Computed values

[PBEsol on HSE06 geometries] wurtzite GaN (space group P63mc), Mn on Ga's site next to a vacancy of Ga, charge -3, spin 2, about Cs symmetry, nucleus: Ga with 4 N at 1.92 to 1.96 Å, 3.24 Å from the atom with the most spin, mean of 2 alike (remark: may be spin-contaminated): nuclear quadrupole coupling constant (NQCC) of gallium-69 = -9.44 MHz, local spin population from Voronoi analysis = 0.009 electrons
[HSE] monoclinic gallium oxide, Mg_Ga-Al_Ga associate, charge +1, spin 1, on the Ga site with 6 O at a mean 2.00 Å and the Ga site with 6 O at a mean 2.00 Å, about C1 symmetry, nucleus: Ga with 4 O at 1.81 to 1.92 Å, 1.92 Å from the atom with the most spin: nuclear quadrupole coupling constant (NQCC) of gallium-69 = 33.7 MHz, EFG asymmetry parameter η = 0.24, local spin population from Voronoi analysis = -0.005 electrons, s contribution to the site's PAW-sphere spin magnetisation = -0.005 electrons, p contribution to the site's PAW-sphere spin magnetisation = -0.010 electrons, d-projected spin magnetization within the atom's PAW sphere = 0.006 electrons